{"formula": "(0 1 0) WMo₂Ge₆ surface", "sg": "Immm", "case": "8.2 Å film", "xc": "r2SCAN", "average distance from each atom to its closest neighbor [Å]": 2.648, "separation of the film's two opposite outermost atomic planes [Å]": 6.731, "smallest interatomic separation [Å]": 2.623}